First-principles data

Nb7Mo5 in Cmmm, no. 65 by r2SCAN meta-GGA => hyperbolic bandwidth 0.00 eV, chroma C* 0.0, L* 82, CIE a* 0.00, b* (yellowness/blueness) 0.0, smallest principal plasma frequency ħω_p 6.60 eV